Computed values

Mg2ZnO3 [P-3m1] by DFT (r2SCAN) → lowest optical phonon frequency at Γ (imaginary shown as negative) 115.9 cm-1, ⟨ε∞⟩ 3.250, long-wavelength refractive index n∞ averaged over polarisation directions 1.803, birefringence (ne − no) 0.003
HfZr3Ru2N6 [P-3m1] by MACE-MPA-0 (machine-learned potential) → volume per atom 11.7 Å3/atom